Computed values

tetragonal Sn4Mn (114) surface (space group I4/mmm)
functional: r²SCAN+rVV10
surface formation energy: 0.76 J m⁻²